Simulation summary

formula & symmetry & system & functional & remark & result \\
\hline
trigonal NaTe3 & P-3c1, trigonal & - & r2SCAN+rVV10 & the crystal is unstable & energy given off on taking up O2 4.18 eV per molecule \\
monoclinic HgAu2Se2 & C2/m, monoclinic & - & r2SCAN+rVV10 & the crystal is unstable & energy given off on taking up O2 2.41 eV per molecule \\
ZrSnS3 & Pnma & - & r2SCAN+rVV10 & - & energy given off on taking up O2 7.18 eV per molecule; mass that the first step takes up as O2 5.2 % \\
tetragonal KNdTe4 & P4/nbm, tetragonal & - & r2SCAN+rVV10 & - & energy given off on taking up O2 6.86 eV per molecule; mass that the first step takes up as O2 1.4 % \\
monoclinic TlAsS2 & P2_1/c, monoclinic & - & r2SCAN meta-GGA & - & energy given off on taking up O2 3.91 eV per molecule; mass that the first step takes up as O2 9.3 % \\
Ta9Ni2Os2C7 & I4/mmm & species: O2 & r2SCAN meta-GGA & - & energy given off on taking up O2 7.84 eV per molecule; mass that the first step takes up as O2 2.4 % \\
orthorhombic Rb2Te3 & Cmc2_1, orthorhombic & - & r2SCAN+rVV10 & - & energy given off on taking up O2 3.82 eV per molecule; mass that the first step takes up as O2 4.3 % \\
hexagonal CuReN2 & P-6m2, hexagonal & - & r2SCAN meta-GGA & - & energy given off on taking up O2 4.28 eV per molecule; mass that the first step takes up as O2 11.5 % \\
monoclinic NaAsS2 & P2_1/c, monoclinic & - & r2SCAN meta-GGA & - & energy given off on taking up O2 4.45 eV per molecule; mass that the first step takes up as O2 19.7 % \\
Tl3Ni2MnCl9 & Cmmm & species: O2 & r2SCAN+U+rVV10 & - & energy given off on taking up O2 1.66 eV per molecule; mass that the first step takes up as O2 2.9 % \\
orthorhombic Cs2TeSe4 & Cmcm, orthorhombic & species: O2, start: crystal & r2SCAN meta-GGA & - & energy given off on taking up O2 3.12 eV per molecule; mass that the first step takes up as O2 5.1 % \\
hexagonal LiBaAs & P-6m2, hexagonal & - & r2SCAN+rVV10 & the crystal is unstable & energy given off on taking up O2 9.29 eV per molecule \\
HgZnS2 & I-42d & - & r2SCAN+rVV10 & the crystal is unstable & energy given off on taking up O2 3.92 eV per molecule \\
NaMoO3 & Pnma & species: O2 & r2SCAN meta-GGA & - & energy given off on taking up O2 4.50 eV per molecule; mass that the first step takes up as O2 4.8 % \\
orthorhombic K2P2S6 & Immm, orthorhombic & - & r2SCAN+rVV10 & - & energy given off on taking up O2 5.64 eV per molecule; mass that the first step takes up as O2 28.9 % \\
tetragonal Sr4Fe4O11 & P4/mmm, tetragonal & species: O2, start: crystal & r2SCAN+U & the crystal is unstable & energy given off on taking up O2 1.56 eV per molecule \\